AlO₆Sn₂Ta [Fm3̄m] / r2SCAN / effective mass of electrons: 0.26 mₑ
γ-O₂Te, +6.75% shear, axes [010] and [100] / GLLB-SC / effective mass of electrons: 0.77 mₑ
N₂Si [Pa3̄], ε_biax = -1.2% in the (001) plane / GFN1-xTB (tight binding) (remark: doubtful) / effective mass of electrons: 1.83 mₑ
Sc2O3 [Pbcn], on the lattice of In2O3 / r2SCAN / effective mass of electrons: 1.60 mₑ
NbSe₄Y [I4₁/a] / PBEsol / effective mass of electrons: 1.05 mₑ
C₅H₈N₄O₄ [Cc], under 6 GPa / HSE06+D3(BJ) / effective mass of electrons: 3.25 mₑ
ordered Cd₀.₈Zn₀.₂S₀.₂Te₀.₈ [Cm] / vdW-DF / effective mass of electrons: 0.05 mₑ
crystalline borazine (BH₂N) / HSE06+D3(BJ) / effective mass of electrons: 1.89 mₑ
Al₃AuIn₂Se₈ [P4̄], at the lattice parameters of AgAl₃In₂Se₈ / PBEsol / effective mass of electrons: 0.14 mₑ
Al₄As₄B₃P₃ [R3m] / PBEsol / effective mass of electrons: 0.32 mₑ
Mg6Te5Se [C2/m], -3.6% uniaxial strain along [010], other dimensions held / LAK / effective mass of electrons: 0.24 mₑ
ordered Zn₀.₅Cd₀.₅Te [P4̄m2], ε_[110] = +3%, uniaxial / LDA / effective mass of electrons: 0.06 mₑ
C₁₂H₂₄N₂S₂ [P1̄], under 1.5 GPa / r2SCAN+D3(BJ) / effective mass of electrons: 3.13 mₑ
C₄CdCoN₄Se₄ [I4̄] / HISS / effective mass of electrons: 1.29 mₑ
K₂MgSe₄Si [I4̄2m] / mBEEF / effective mass of electrons: 0.32 mₑ
Al₂Se₄Zn [R3̄m], ε_biax = +3% in the (0001) plane / r2SCAN+D4 / effective mass of electrons: 0.18 mₑ
F₈NiSn₂Sr [P2/m], at the lattice parameters of SrCo₂NiF₈ / SOGGA (remark: doubtful) / effective mass of electrons: 2.81 mₑ
F₆GaY [Fm3̄m] / PBEsol / effective mass of electrons: 0.61 mₑ
CH₃GeNO [Pnma], under 2 GPa / r2SCAN+D3(BJ) / effective mass of electrons: 0.86 mₑ
Al₂BaO₆Ti [P4/mmm] / PBEsol / effective mass of electrons: 0.92 mₑ
CuTeAsSe [R3m] / mBEEF / effective mass of electrons: 0.37 mₑ
Ba₂IKO₆ [R3̄] / PBEsol / effective mass of electrons: 0.62 mₑ
B₃Ba₂N₆NaSr₂ [Fmmm] / rev-vdW-DF2 / effective mass of electrons: 0.37 mₑ
CdPb₃S₂Se₂ [R3m], ε_biax = -1.5% in the (112̄0) plane / vdW-DF-cx (remark: doubtful) / effective mass of electrons: 0.16 mₑ